DFT results

Compound  Space group  Case  Functional  Remark  Result  experiment
rhombohedral Nb2TaC2 (11-20)  R-3m  thickness t = 7.8 Å  HSE06  -  E_vac − EF 3.28 eV  -
triclinic AgSe2O5  P-1  zinc dopant on a silver site, site fraction 1/4  r2SCAN+D3(BJ)  -  substitution energy -2.63 eV  -
monoclinic ordered ScZr0.5Ti1.5NbC4  C2/m  -  PBEsol  -  V/N 11.0 Å3/atom  -
tetragonal Pb2AcNaS4  I4/mmm  -  PET-OMat-S (machine-learned potential)  -  C44 17.25 GPa; VRH Poisson's ratio 0.273; longitudinal wave speed cL in a polycrystal 3.679 km/s; polycrystalline transverse sound velocity 2.057 km/s; elastic Debye temperature θD 226.7 K  -
hexagonal AuZr4N3  P6_3/mmc  sulfur dopant on a nitrogen site (site 2 of 2), site fraction 1/18  r2SCAN  -  DOS near EF (about ±0.4 eV) 0.407 states/eV per atom  -
Zr3PdZn2  P4/mmm  -  optB88-vdW  -  DOS near EF (about ±0.4 eV) 0.802 states/eV per atom  -
CoIr4Ru4  -  (100)-oriented film, about 8 Å thick, orientation given in the ordered crystal's axes, with platinum in place of the outermost iridium  LDA  doubtful  E_vac − EF 4.91 eV  -
hexagonal gallium(III) sulfide  -  aluminum dopant on a gallium site (site 2 of 2), site fraction 1/12  HSE06  -  computed widest band gap in the vicinity of the Fermi level 2.970 eV; computed energy of the lowest unoccupied state relative to the highest occupied state 2.970 eV  undoped Ga2S3 (Cc): band gap = 2.8 eV
orthorhombic ordered SnS0.5Se1.5  Pmn2_1  freestanding sheet, number of layers: 2  rev-vdW-DF2  doubtful  CBM depth below vacuum 5.49 eV  -
monoclinic Lu4B3C4  P2/m  neutral carbon vacancy (site 1 of 2), 44-atom simulation cell, with respect to the elemental phases  PBEsol  -  ΔEf 0.95 eV  -
TiW2NbO8  Cmmm  (100) surface, 10.1 Å film  r2SCAN  -  E_vac − EF 4.12 eV  -
tetragonal ZnPt2Sc  I4/mmm  neutral zinc antisite on the scandium site, supercell size: 32 atoms  r2SCAN  -  mean radial shift ⟨Δr⟩ of the defect's first neighbours (negative if inward) -0.041 Å; greatest distance moved by any host atom 0.051 Å  -